First-principles data

formula; system; theory; remark; result
CH3NH* → CH3N* + H* on the Si-terminated C54-TiSi2(111) surface; -; rev-vdW-DF2; this method missed its lab check; barrier height from the adsorbed reactant to the transition state 1.02 eV
the reaction Ru(EtCp)(dmpd)* → Ru(cyclo[C(CHCH3)CHCHCHCH])(dmpd)* + H* on Ru(0001) precovered with 5.0 O per nm²; 1.59 nm² cell, dmpd: 2,4-dimethylpentadienyl; RPBE//rev-vdW-DF2; "the barrier may be too high, as the path starts above the reactants' lowest state; the reactant is unbound in this method, so this means little"; barrier height from the adsorbed reactant to the transition state 1.19 eV
the reaction N2H4* → 2 NH2* on Cu(111); -; RPBE//rev-vdW-DF2; -; "barrier height from the adsorbed reactant to the transition state 0.98 eV; transition-state energy referenced to the vapor-phase reactant 0.78 eV"
the reaction CH2NH2* → CHNH2* + H* on Si-terminated HfSi(210) (axes b < c < a); -; RPBE//rev-vdW-DF2; -; barrier height from the adsorbed reactant to the transition state 0.88 eV
CH dissociation (CH* → C* + H*) on Rh(111) with atomic iodine preadsorbed at 6.0 nm⁻²; surface cell area 1.01 nm²; RPBE//rev-vdW-DF2; -; "barrier height from the adsorbed reactant to the transition state 1.44 eV; ETS − E(separately adsorbed products) 0.67 eV; TS energy shift, covered minus clean surface, gas-referenced 0.93 eV"
decomposition of adsorbed Ti(NH2)Cl2 to adsorbed TiCl2 and adsorbed NH2 on N/Ti-terminated TiN(100); -; r²SCAN+rVV10//rev-vdW-DF2; the same calculation in rev-vdW-DF2 missed its lab check; barrier height from the adsorbed reactant to the transition state 1.24 eV
CH3CH(CH3)NCHCHNC(CH)CH3* → CH3C(CH)NCHCHNC(CH3)CH3* + H* on Al/Ni-terminated NiAl(110); -; RPBE//rev-vdW-DF2; -; barrier height from the adsorbed reactant to the transition state 1.14 eV
loss of the cyclo-CCHCHCHCH ligand from Ir(cyclo-CCHCHCHCH)(C2H4)2* to the Ir(211) surface, leaving Ir(C2H4)2*; -; r²SCAN+rVV10//rev-vdW-DF2; "the same calculation in rev-vdW-DF2 missed its lab check; the barrier may be too low, as DFT didn't follow the whole path"; barrier height from the adsorbed reactant to the transition state 0.68 eV
reaction CCCC* → 2 C2* on Al-terminated θ-CuAl2(001); -; r²SCAN+rVV10//rev-vdW-DF2; "the same calculation in rev-vdW-DF2 missed its lab check; the surface itself rearranges"; barrier height from the adsorbed reactant to the transition state 1.16 eV
reaction cyclo[C(CH3)CH2CH2CHCH]* → MeCpH* + H* on Pt(111); MeCpH: 1-methylcyclopentadiene; optB88-vdW//rev-vdW-DF2; the same calculation in rev-vdW-DF2 missed its lab check; barrier height from the adsorbed reactant to the transition state 0.81 eV
SiH3I* → SiH2I* + H* on the Si-terminated CoSi2(111) surface; -; optB88-vdW//rev-vdW-DF2; "the same calculation in rev-vdW-DF2 missed its lab check; the saddle is mainly another motion than the bond's breaking"; "barrier height from the adsorbed reactant to the transition state 0.38 eV; transition-state energy referenced to the vapor-phase reactant -0.07 eV"
MoO2Cl2* → MoOCl2* + O* on Mo(110) already carrying 10.7 × 10¹⁴ NH/cm²; surface cell area 1.12 nm²; RPBE//rev-vdW-DF2; the layer rearranges into a higher form than its reference, and a lower one may exist; "barrier height from the adsorbed reactant to the transition state 0.82 eV; transition-state energy referenced to the vapor-phase reactant 0.37 eV; TS energy shift, covered minus clean surface, gas-referenced 3.18 eV"
the reaction SiHOH* → OH* + SiH* on Mo/Si-terminated tetragonal MoSi2(110); -; r²SCAN+rVV10//rev-vdW-DF2; the same calculation in rev-vdW-DF2 missed its lab check; barrier height from the adsorbed reactant to the transition state 1.21 eV
the reaction Ni(CH2CHCH2)(Cp)* → Ni(CH2CCH2)(Cp)* + H* on Si-terminated NiSi2(111); -; rev-vdW-DF2; "this method missed its lab check; only an estimate, as no saddle converged"; "barrier height from the adsorbed reactant to the transition state 1.01 eV; transition-state energy referenced to the vapor-phase reactant -0.71 eV"
CH3OH* → CH2OH* + H* on the Si-terminated Mo3Si(110) surface; -; rev-vdW-DF2; "this method missed its lab check; the barrier may be too low, as DFT didn't follow the whole path"; "barrier height from the adsorbed reactant to the transition state 1.32 eV; transition-state energy referenced to the vapor-phase reactant 0.58 eV"
the reaction CH3CH(CH3)OH* → CH3C(CH3)OH* + H* on W(110); -; optB88-vdW//rev-vdW-DF2; the same calculation in rev-vdW-DF2 missed its lab check; "barrier height from the adsorbed reactant to the transition state 0.95 eV; transition-state energy referenced to the vapor-phase reactant -0.14 eV"
Al(CH3)F* → Al(CH3)* + F* on Al/Co-terminated CoAl(110); -; optB88-vdW//rev-vdW-DF2; the same calculation in rev-vdW-DF2 missed its lab check; barrier height from the adsorbed reactant to the transition state 0.61 eV
Al(N(CH3)2)(C2H5)* → Al(C2H5)* + N(CH3)2* on the Al-terminated Al3Ta(110) surface; -; RPBE//rev-vdW-DF2; -; barrier height from the adsorbed reactant to the transition state 0.85 eV
reaction cyclo[C(CHCH3)CHCHCHCH]* → cyclo[C(CH)CHCHCHCH]* + CH3* on Ni-terminated δ-Ni2Si(100) (axes b < a < c); -; optB88-vdW//rev-vdW-DF2; the same calculation in rev-vdW-DF2 missed its lab check; "barrier height from the adsorbed reactant to the transition state 1.60 eV; transition-state energy referenced to the vapor-phase reactant -0.96 eV"
SiF2I(ads) → SiFI(ads) + F(ads) on Si-terminated PtSi(011) (axes b < a < c); -; optB88-vdW//rev-vdW-DF2; the same calculation in rev-vdW-DF2 missed its lab check; barrier height from the adsorbed reactant to the transition state 0.61 eV
reaction CH3NH* → CH2NH* + H* on Si-terminated ZrSi2(021) (axes c < a < b); -; RPBE//rev-vdW-DF2; -; barrier height from the adsorbed reactant to the transition state 1.59 eV
reaction BC* → B* + C* on Si-terminated IrSi(011) (axes b < a < c); -; RPBE//rev-vdW-DF2; the surface itself rearranges; barrier height from the adsorbed reactant to the transition state 1.49 eV
TaNBr4* → TaNBr3* + Br* on the N-terminated ε-TaN(10-11) surface; -; RPBE//rev-vdW-DF2; -; barrier height from the adsorbed reactant to the transition state 0.20 eV
the reaction Al(CH3CH(CH2)CH3)Cl2* → Al(CH3CH(CH2)CH3)Cl* + Cl* on Al/Ir-terminated IrAl(110); -; r²SCAN+rVV10//rev-vdW-DF2; "the same calculation in rev-vdW-DF2 missed its lab check; the saddle has no imaginary mode on a rigid slab"; "barrier height from the adsorbed reactant to the transition state 0.21 eV; transition-state energy referenced to the vapor-phase reactant -2.19 eV"
COOH* → CO* + OH* over the Si-terminated (011) facet of RhSi (MnP-type structure, b < a < c); -; RPBE//rev-vdW-DF2; the saddle is mainly another motion than the bond's breaking; barrier height from the adsorbed reactant to the transition state 0.83 eV
the reaction AlCpCl* → Al(Cp)* + Cl* on Al/Sc-terminated Al3Sc(111); -; rev-vdW-DF2; this method missed its lab check; barrier height from the adsorbed reactant to the transition state 0.17 eV
CH3CH2CH* → CH3CH2C* + H* on the Al-terminated RuAl(100) surface; -; RPBE//rev-vdW-DF2; -; barrier height from the adsorbed reactant to the transition state 1.68 eV
the reaction Ru(CH2C(CH)CH2)(CO)3* → Ru(CO)3* + CH2C(CH)CH2* on Ru/Si-terminated CsCl-type RuSi(110); -; rev-vdW-DF2; this method missed its lab check; barrier height from the adsorbed reactant to the transition state 0.91 eV
surface reaction H2* → 2 H* over the Al-terminated (110) plane of Al3Ti; -; r²SCAN+rVV10//rev-vdW-DF2; "the same calculation in rev-vdW-DF2 missed its lab check; DFT didn't follow the whole path"; "barrier height from the adsorbed reactant to the transition state 0.46 eV; transition-state energy referenced to the vapor-phase reactant 0.41 eV"
the reaction Hf(CH2)* → Hf* + CH2* on Hf/N-terminated HfN(100); -; rev-vdW-DF2; "this method missed its lab check; the program warned about an electronic state"; barrier height from the adsorbed reactant to the transition state 2.03 eV
reaction Al(N(CH3)2)* → Al* + N(CH3)2* on Al-terminated γ-TiAl(110); -; rev-vdW-DF2; this method missed its lab check; barrier height from the adsorbed reactant to the transition state 1.00 eV